First-principles data

BaCuCrTe3 in P21/m, at 300 K / r2SCAN+rVV10 / 3rd-order/2nd-order force ratio in percent for thermal displacements with classical statistics: 21 / four-phonon percentage of the total scattering rate of heat-carrying phonons: 8 / coherences' conductivity κC as a percentage of total lattice thermal conductivity: 7
half-Heusler HfCoBi, at a temperature of 300 K / r²SCAN / 3rd-order/2nd-order force ratio in percent for thermal displacements with classical statistics: 12 / four-phonon percentage of the total scattering rate of heat-carrying phonons: 4 / coherences' conductivity κC as a percentage of total lattice thermal conductivity: 1
manganese(IV) selenite (Mn(SeO3)2) in P21/c, at a temperature of 600 K / r2SCAN+U / 3rd-order/2nd-order force ratio in percent for thermal displacements with classical statistics: 20 / four-phonon percentage of the total scattering rate of heat-carrying phonons: 13 / coherences' conductivity κC as a percentage of total lattice thermal conductivity: 8
B2 iron monosilicide, at a temperature of 300 K / r²SCAN / 3rd-order/2nd-order force ratio in percent for thermal displacements with classical statistics: 13 / four-phonon percentage of the total scattering rate of heat-carrying phonons: 7 / coherences' conductivity κC as a percentage of total lattice thermal conductivity: 0.00